First-principles data

We ran HSE06 on r2SCAN geometries on a Zn atom (bonded to 4 O; 3.84 Å from the defect) (the lower in coupling of 2 such) at interstitial H (charge -1; as a hydroxyl; nearest metals Zn at 2.0 Å, Zn at 2.3 Å, Zn at 2.5 Å, Zn at 2.5 Å and Zn at 2.8 Å) in amorphous InZnO_x (In/Zn = 1/5) (remark: such values missed their lab check; a learned potential made the glass; it may ionize in a larger cell; metals trap two of the electrons, and in HSE06 such forms are almost never as stable as charge +1) and found that its quadrupole coupling C_Q of ⁶⁷Zn is 14.0 MHz.
When Mn on the Al site in Al4AsSb3 (P-43m) (alloy with an ordered atomic arrangement) is calculated with HSE, the distance from the Mn atom to its nearest neighbour, As (charge 0) is 2.52 Å, the displacement of the Mn atom from the lattice site (charge 0) is 0.15 Å, the distance from the Mn atom to its nearest neighbour, As (charge -1) is 2.55 Å and the displacement of the Mn atom from the lattice site (charge -1) is 0.10 Å.
We ran PBEsol ΔSCF on HSE06 geometries on a Si atom (bonded to 3 O at 1.62 to 1.64 Å and 1 Si at 2.39 Å; 1.5 Å from the defect's centre; 1.3 Å into the amorphous SiO2 from the interface) at an O vacancy (charge 0; 2.7 Å into the amorphous SiO2 from the interface) in a stack of Si(001)–SiO2 interface subjected to a biaxial compression of 1.5% (remark: atoms' shifts narrowly missed their lab check; one small model of the interface; the frozen core made Si's shifts 12% too large in test molecules) and found that its core-level Si 2p binding-energy shift (relative to the same atom without the defect) is -0.58 eV, its initial-state part of the Si 2p shift (relative to the same atom without the defect) is -0.17 eV and its final-state (screening) part of the Si 2p shift (relative to the same atom without the defect) is -0.41 eV.
We ran LAK with a full core hole on r2SCAN geometries on an O atom (neighbours Ga at 1.84 Å (which has 4 O), Ga at 1.88 Å (5 O), In at 2.18 Å (5 O)) in In-Ga-Zn oxide (amorphous, 1:2:1 metal atomic ratio) (melt-quench model no. 5, without defects, 1 eV smearing, energy calibration from the experimental ZnO peak position) (remark: not checked against measurements; a learned potential made the glass) and found that its peak cross-section of the O K-edge absorption (1st of 4 peaks) is 0.80 Mb, its peak cross-section of the O K-edge absorption (2nd of 4 peaks) is 0.86 Mb, its peak cross-section of the O K-edge absorption (3rd of 4 peaks) is 0.92 Mb and its peak cross-section of the O K-edge absorption (4th of 4 peaks) is 0.41 Mb.
We ran RPBE ΔSCF on r2SCAN+rVV10 geometries on a Cl atom (in Cl4Mo; bonded to Mo; Cl-Mo 2.25 Å) of the adsorbed product of the step MoCl5 → MoCl4* + Cl* on pristine gold (111) substrate (0.86 nm⁻² coverage) (remark: not checked against measurements; the real surface's full reconstruction is left out; the product may have lower forms) and found that its core-level Cl 2p3/2 binding-energy shift (relative to Cl bonded to H in gaseous HCl, after adding the adsorbate-free surface's work function) is -4.64 eV.
We ran HSE06 on r2SCAN geometries on a Zn atom (neighbours O at 1.90, 1.92 and 2.01 Å; nearest metal In at 2.95 Å; 1.65 Å from the defect) with the most spin in its sphere at an O vacancy with one H 3.5 Å away (charge 0; as H on metal; the missing O was bonded to 1 In, 1 Ga and 2 Zn; the metals nearest to the vacant site are Zn at 1.6 Å, Ga at 2.1 Å, Zn at 2.2 Å, Zn at 2.2 Å and Zn at 3.6 Å) in a-InGaZnO4 (remark: not checked against measurements; a learned potential made the glass; the isotropic part lacks core polarization; this form is never the stable one in HSE06) and found that its isotropic ⁶⁷Zn hyperfine coupling is 129 MHz, its principal ⁶⁷Zn hyperfine value (smallest in size) is 120 MHz, its principal ⁶⁷Zn hyperfine value (middle in size) is 123 MHz and its principal ⁶⁷Zn hyperfine value (largest in size) is 145 MHz.
When the gas-phase dissociative electron attachment e⁻ + LaCl2(NHtBu) → LaCl2 + NHtBu⁻ is calculated with B2GP-PLYP-D3(BJ)//ωB97X-D3(BJ) (remark: not checked against measurements), the thermochemical threshold energy at 0 K is 3.29 eV.
When Pt on the Ge site in cristobalite-like GeSe2 (I-42d) (atoms exchanged with reservoirs of the pure elements) is calculated with HSE (remark: a lower state may be missing; a hybrid suits this metal reservoir poorly; not checked against measurements), the formation energy with Fermi level at valence band top (charge +1) is 1.65 eV and the formation energy with Fermi level at valence band top (charge 0) is 1.82 eV.
When the gas-phase dissociative electron attachment e⁻ + RhCp(CO)(thf) → RhCp(CO)⁻ + THF (thf: tetrahydrofuran) is calculated with B2GP-PLYP-D3(BJ)//ωB97X-D3(BJ) (remark: not checked against measurements), the thermochemical threshold energy at 0 K is -0.53 eV.
When a carbon dangling bond (three silicon neighbors) with added hydrogen near the interface between SiO2 and the polar faces of 4H-SiC (model 4) (0.9 Å from the SiO2/4H-SiC(000-1) C-face interface (interface 2), on the 4H-SiC side) is calculated with HSE (remark: one site in one model; a lower structure may be missing; this method missed its lab check), the passivation reaction energy (negative if exothermic) exchanging atoms with H2 molecules (Fermi level at mid-gap of 4H-SiC) is -2.16 eV.
We ran r2SCAN with semicore states on an O atom (bonded to 1 Ga and 3 Zn at 1.91 to 2.06 Å) in amorphous GaZnO_x (Ga/Zn = 1/2) (non-defective cell, melt-quench realization 6) (remark: such values missed their lab check; a learned potential made the glass; the sign means little, as η is near 1) and found that its quadrupole coupling C_Q of ¹⁷O is 1.62 MHz.
We ran LAK on r2SCAN geometries on an O atom (bonded to 1 In and 3 Zn; 3.78 Å from the defect) at interstitial H (charge +1; as a hydroxyl; nearest metals In at 2.6 Å, Ga at 2.7 Å, In at 2.7 Å, In at 3.3 Å and In at 3.4 Å) in In-Ga-Zn oxide (amorphous, 10:1:1 metal atomic ratio) (remark: such values missed their lab check; a learned potential made the glass; includes a lasting rearrangement of the glass) and found that its quadrupole coupling C_Q of ¹⁷O is -1.84 MHz.